Crystal; Symmetry; Functional; Result
Bi2Tl2Ag; Amm2; r2SCAN with spin-orbit coupling; mean spin-splitting energy ⟨ΔE⟩ at E_F (r²SCAN) 253 meV
Zr2CP; P63/mmc; r²SCAN; "volumetric mass density 5.91 g cm⁻³; energy relative to competing phases 37 meV/atom; D(E_F) 0.42 per eV per atom"
A15 SnZr3; Pm-3n; r²SCAN; "largest site-resolved magnetic moment 0.16 μB; saturation magnetization 0.12 T; modulus of the electron spin polarization P(E_F) 16 %; ferromagnetic stabilization energy relative to the lowest competing magnetic order 6.1 meV per magnetic atom"
La2BeN2; I4/mmm; GGA-PBEsol; "ω_ln 25.3 meV; London penetration depth λ_L in the clean limit 46 nm; ξ_0 (clean limit) 40 nm; superconducting gap variation over the Fermi surface 63 %; λ_ep⟨(ħω)²⟩ 891 meV²"